Calculated properties

SrCaSb4 (P-1), +1% biaxial strain in the (001) plane
functional: DFT-PBEsol
remark: without LO-TO splitting
top optical phonon: 170 cm-1

ZnCdS2 (I-42d)
functional: DFT-PBEsol
theoretical smallest direct gap: 1.430 eV

SrCa3Ag6Ga2 (R3m)
functional: DFT-r2SCAN
volume: 22 Å³/atom

Ba2Ga2O5 (Imma)
functional: DFT-PBEsol
remark: doubtful
hole mass (harmonic mean over directions): 1.919 m_e

Mg2SnPbS2Se2 (Cm), -2% uniaxial strain along [001]
functional: r2SCAN+rVV10+SOC
energy relative to the unstrained cell: 1.705 meV/atom
uniaxial stress, positive in tension: -1.196 GPa

Sn4SiGe5 (R3m)
functional: DFT-r2SCAN
lowest optical phonon at the zone centre (negative if imaginary): 32.21 cm⁻¹

CuPt-ordered InGaP2, +3% biaxial strain in the (10-10) plane, other dimensions held
functional: DFT-r2SCAN
energy relative to the unstrained cell: 22.11 meV/atom
mean in-plane stress, positive in tension: 4.878 GPa

V6C3N2 (C2/m)
functional: DFT-PBEsol
volume: 9 Å³/atom

NbRu4Zn2Ge (P4/mmm)
functional: PET-OMat-S (machine-learned potential)
energy of formation: -0.2 eV/atom

SrCa3S4 (Cmmm)
functional: r2SCAN+D3(BJ)-ATM
energy of formation: -2.5 eV/atom

ScHfO2 (P6_3/mmc)
functional: DFT (LDA)
volume: 11 Å³/atom

fluorite-type PbF2
functional: DFT-r2SCAN
highest zone-centre vibration of the computed cell: 330.7 cm⁻¹